* orthorhombic Al5Sb3Se3 [No. 25]: DFT-r2SCAN D_calc 3.914 g/cc, average nearest-neighbor distance 2.472 Å, a 4.167 Å, lattice constant b 12.47 Å, c 6.020 Å, avg. NN distance at the Sb site (4 neighbors) 2.645 Å